Calculated properties

Si(110) with one F bonded to every outermost Si atom, etch step (*Si)SiF3 + Cl(g) → *Si• + SiClF3(g) (Cl• breaking the last Si-Si back bond; once the site has reacted with 2 F2), A = 1.25 nm² per surface cell; r²SCAN+rVV10 (remark: not checked against measurements); desorption energy of the gaseous reaction product: 0.38 eV
TiN(111) with a full monolayer of NH in the next-layer N positions, reaction N-H* + Ta(NMe2)5 → N-Ta(NMe2)4* + HNMe2 (first ligand exchange), lateral cell area of 0.93 nm²; RPBE//r²SCAN+rVV10 (remark: not checked against measurements; includes a rearrangement after desorption); energy cost of desorbing the gaseous product from the surface: -2.18 eV
clean NiO(100), etch step *OH + *OH → *O + H2O(g) (H2O forming from OH and a neighbouring OH; once the site has reacted with 2 HBr), A = 1.38 nm² per surface cell; RPBE//r²SCAN+rVV10 (remark: not checked against measurements; includes a rearrangement after desorption; no Hubbard U; other bonds change too); desorption energy of the gaseous reaction product: -0.63 eV
amorphous SiO2 with 4.1×10¹⁴ F atoms/cm², etch step (*O)SiF3 + CF3(g) → *OCF3 + SiF3(g) (CF3• breaking the last Si-O back bond, from the O side; once the site has reacted with 1 HF), 1.45 nm² cell, Si site starting with 1.56, 1.56 and 1.57 Å bonds to F and one 1.60 Å bond to O; ωB97M-V//r²SCAN+rVV10 (remark: not checked against measurements; includes a rearrangement after desorption; one patch of a glass that a learned potential made; one site of one small amorphous model; the surface is metastable, as it has a lower form); desorption energy of the gaseous reaction product: -0.22 eV
otherwise clean GaN(10-10), reaction NH3(g) + C2H5* → NH2* + C2H6(g) (exchange with a surface group; the molecule's H atom bonds to the surface group's C atom, and the rest of the molecule stays on the surface) at a surface Ga atom, a neighbouring N bears H, 1.32 nm² cell; rev-vdW-DF2//r²SCAN+rVV10 (remark: not checked against measurements; includes a rearrangement after desorption); energy cost of desorbing the gaseous product from the surface: -0.27 eV
Si0.5Ge0.5(100)-2×1 capped with one Cl per dimer atom, etch step (*Ge)SiCl3 + Cl(g) → *Ge• + SiCl4(g) (Cl• breaking the last Si-Ge back bond, from the Si side; once the site has reacted with 2 Cl2), at a site where one Si atom starts bonded to Cl at 2.07, Cl at 2.07, Cl at 2.09, Cl at 2.68, Ge at 2.55 Å, 1.22 nm² cell; HSE06-D3(BJ)//r²SCAN+rVV10 (remark: not checked against measurements; includes the strain of a crowded layer; one random arrangement of the alloy; other bonds change too); desorption energy of the gaseous reaction product: 0.40 eV
AlN(0001) with 0.75 ML OH and 0.25 ML H2O on the top-layer Al sites, etch step *Al + *OH + HBr(g) → *Al-Br + H2O(g) (HBr turning OH into H2O), 1.00 nm² slab model; HSE06-D3(BJ)//r²SCAN+rVV10 (remark: not checked against measurements; includes a rearrangement after desorption; other bonds change too; the polar slab has an unscreened field; the surface is metastable, as it has a lower form); energy required to desorb the volatile reaction product: 0.21 eV
bare monoclinic ZrO2(001), etch step *OH + *OH → *O + H2O(g) (H2O forming from OH and a neighbouring OH; once the site has reacted with 2 HBr), 1.07 nm² cell; ωB97M-V//r²SCAN+rVV10 (remark: not checked against measurements; the product is barely a minimum; the surface is metastable, as it has a lower form); desorption energy of the gaseous reaction product: 1.22 eV
bare InP(110), etch step *PH2 + *PH → *P + PH3(g) (PH3 forming from PH2 and a neighbouring PH; once the site has reacted with 3 HF), 1.47 nm² cell; ωB97M-V//r²SCAN+rVV10 (remark: not checked against measurements; a better way to the gas may need less; the reference surface relaxed to a lower form); desorption energy of the gaseous reaction product: 1.19 eV
NiAl(110) at a terrace Br density of 4.3 per nm², etch step *NiBr + *Br → NiBr2(g) (the Ni is an adatom, and takes Br from the terrace), A = 0.92 nm² per surface cell; RPBE//r²SCAN+rVV10 (remark: not checked against measurements; a structure isn't fully relaxed; the open-shell product is less sure); desorption energy of the gaseous reaction product: 1.67 eV
β-Si3N4(0001) with 6.0 Si-H and 6.0 NH per 100 Å², etch step (*N)2(*NH)SiH + HF(g) + HF(g) → (*N)(*NH)SiHF + *NH + HF(g) (HF breaking the Si-N back bond (to *N), with a second HF as the proton's relay), 1.50 nm² slab model; RPBE//r²SCAN+rVV10 (remark: not checked against measurements; a better way to the gas may need less); energy required to desorb the volatile reaction product: 0.18 eV
(01-12) facet of InF3, ligand transfer F* + CCl4 → Cl* + CFCl3, which hands Cl to a top In atom (originally bonded to 6 F), A = 1.17 nm² per surface cell; rev-vdW-DF2//r²SCAN+rVV10 (remark: not checked against measurements; includes a rearrangement after desorption); desorption energy of the gaseous reaction product: -0.09 eV
pristine β-Ga2O3(010), etch step *Ga + *OH + HBr(g) → *Ga-Br + H2O(g) (HBr turning OH into H2O; once the site has reacted with 1 HBr), 1.37 nm² slab model; HSE06-D3(BJ)//r²SCAN+rVV10 (remark: not checked against measurements; includes a rearrangement after desorption; the surface is metastable, as it has a lower form); energy required to desorb the volatile reaction product: 1.24 eV